DFT results

* BaPaTaS6 (P-31c): r2SCAN+rVV10 electron effective mass 7.00 m_0
* GaIrSr2 (R3m): r2SCAN+rVV10 volume-normalized absorption cross section of a small nanosphere in water (400–700 nm) 25 μm²/μm³, volume-normalized absorption cross section of a small nanosphere in water (700–1350 nm) 13 μm²/μm³
* GeIrNb (Pnma): DFT (r2SCAN) mean Bader charge on niobium atoms 1.29 e, mean Bader charge on iridium atoms -1.15 e, mean Bader charge on germanium atoms -0.15 e
* CsF6MoNa2 (P21/c): r2SCAN+U mean Bader atomic volume of cesium 35.7 Å3, mean Bader atomic volume of sodium 9.0 Å3, mean Bader atomic volume of molybdenum 13.2 Å3, mean Bader atomic volume of fluorine 16.7 Å3